Computed values

Sr2HfTiO6 (space group I4/m) by DFT (PBEsol) (remark: doubtful) → hole mass (harmonic mean over directions) 1.843 m_e
Al7Ag (space group Fm-3m, No. 225), Zn dopant on an Al site (next to 2 Ag and 10 Al), substituted fraction x = 1/28 by PET-MAD-S 1.6 (machine-learned potential) → substitution energy 0.08 eV
Zn2CuTa (space group P4/mmm, No. 123), (110) face, 7.9 Å thick film by r2SCAN meta-GGA → mean distance to the nearest neighbour 2.567 Å, distance between the film's outermost nuclei 5.939 Å, shortest distance between two atoms 2.498 Å
SnMgCs2Te4 (space group I-42m, No. 121), (100) face, 9.0 Å thick film by N12-SX → calculated band gap 2.41 eV
Hf3ZrC3N (space group Cm), P substituting for N (next to 3 Hf and 3 Zr), 1 in 6 by HSE06 hybrid DFT → substitution energy 2.43 eV
NbIr3 (space group R-3m) by r2SCAN meta-GGA → elastic constant C33 696.6 GPa, elastic constant C44 205.1 GPa, Poisson's ratio (Hill average) 0.228, longitudinal speed of sound in a polycrystal 5.842 km/s, transverse speed of sound in a polycrystal 3.469 km/s, elastic Debye temperature 465.6 K
Sn3Ge4Si5 (space group P1) by optB86b-vdW → density of states within about 0.4 eV of the Fermi level 0.108 states/eV per atom
Ag2InBSe4 (space group I-4), Bi substituting for Se, 1 in 16 by r2SCAN+D3(BJ)-ATM (remark: doubtful: differences from other cells or methods may come from unequal k-meshes, smearings or other settings) → largest spin moment on one atom 0.161 μB
Ni3Pt (space group C2/m, No. 12), (010) face, 7.8 Å thick film by MEAM (force field) → surface energy 1.94 J/m²
Cd4SeTe3 (space group Pm), neutral Cd-on-Te antisite (site 3 of 6), 32-atom cell, from the pure elements by rMS-RPBEl (remark: doubtful: it includes the strain energy of another functional's geometry) → formation energy 2.82 eV
ordered Hg0.5Zn0.5S (space group Cm, No. 8), (010) face, 9.8 Å thick film by GAM → ionization energy 5.90 eV
NiCoSi (space group Pnma, No. 62), (110) face, 5.9 Å thick film by HSE03 → magnetic moment 0.57 μB per atom
Ti2Se3 (space group P21/m), (010) surface, 7.0 Å film by r2SCAN meta-GGA → surface energy 0.73 J/m²
AuKC2 (space group P4/mmm, No. 123) by DFT (PBEsol) → bulk modulus 40 GPa
TiHf2Ge2 (space group P4/mbm, No. 127), neutral N interstitial, 30-atom supercell by AM05 → density of states within about 0.4 eV of the Fermi level 0.625 states/eV per atom
Cu8Rh (space group I4/mmm, No. 139), Ag dopant on a Cu site (next to 10 Cu and 2 Rh), substituted fraction x = 1/24 by HSE06 hybrid DFT → substitution energy 0.45 eV
YbK2CsP2O8 (space group P-3m1, No. 164), Se dopant on an O site (site 1 of 2), substituted fraction x = 1/16 by HSE06 hybrid DFT (remark: 4f levels left out) → calculated widest gap near the Fermi level 5.006 eV, calculated gap between filled and empty levels 5.006 eV
Ga2InN3 (space group Pmn2_1, No. 31) by PBE0 → calculated band gap 2.36 eV
Sn4Rh (space group Ccce, No. 68), (110) face, 8.3 Å thick film by PET-OMAD-S (machine-learned potential) → surface energy 0.78 J/m²
MgZrPd2, (110) film, about 9 Å thick, with Zn for the outermost Mg by r2SCAN meta-GGA (remark: doubtful) → density of states within about 0.2 eV of the Fermi level 0.619 states/eV per atom
In2Rh3Mg (space group P-3m1, No. 164), (10-10) face, 15.5 Å thick film by HSE06 hybrid DFT → calculated band gap 0.00 eV
Ga7Zn5La (space group C2, No. 5), neutral vacancy on the Zn sublattice (next to 6 Ga and 4 Zn), relative to the pure elements, supercell of 26 atoms by DFT (PBEsol) → formation energy 0.05 eV
InZr3CN (space group P-3m1, No. 164), neutral vacancy on the N sublattice, 36-atom supercell by r2SCAN meta-GGA → mean outward shift of the defect site's first shell of neighbours 0.065 Å, largest shift of a host atom 0.075 Å
ordered Cs0.2Rb0.8F (space group C2/m, No. 12) by r2SCAN meta-GGA → volume 23.3 Å³ per atom
GaCu2Ca2 (space group C2/c, No. 15) by PET-MAD-S 1.6 (machine-learned potential) → volume 20.5 Å³ per atom
A15 Cr3Si by HSE06 hybrid DFT → density of states within about 0.4 eV of the Fermi level 0.474 states/eV per atom
Ir6Nb7 (space group R-3m, No. 166), (10-11) face, 4.5 Å thick film by r2SCAN meta-GGA → work function 4.16 eV
CoPt2Cu (space group R3m), (11-20) surface, 8.0 Å film by r2SCAN meta-GGA → density of states within about 0.2 eV of the Fermi level 0.691 states/eV per atom, largest spin moment on one atom 2.206 μB
Y2ZrPd9 (space group P4/mmm), neutral H interstitial, 24-atom cell, from the pure elements by HSE06 hybrid DFT (remark: doubtful: it includes the strain energy of another functional's geometry) → formation energy -0.32 eV
Al5Ga2GeSb8 (space group C2, No. 5), intermediate pair configuration by r2SCAN+D3(BJ)-ATM → calculated widest gap near the Fermi level 0.505 eV, calculated gap between filled and empty levels 0.000 eV
NbLaCa2O6 (space group R3, No. 146), Hf dopant on a Nb site, substituted fraction x = 1/4 by vdW-DF → calculated widest gap near the Fermi level 3.711 eV, calculated gap between filled and empty levels 0.000 eV
WTaS3Se (space group Pm, No. 6), atomically thin sheet, layer count 2 by r2SCAN+D3(BJ) → mean distance to the nearest neighbour 2.439 Å, height between the outermost atoms 9.450 Å, mean spacing of the layers 6.197 Å